* YBiAs2O8 (I-4m2), (110) slab, outermost layer 2 O, subsurface YAs, from the bulk band edges: r2SCAN E_vac − E_CBM 3.5 eV
* Mg7Ba6F26 (Immm), (011) slab, outermost layer F, subsurface Mg, from the bulk band edges: HSE06 E_vac − E_CBM 0.1 eV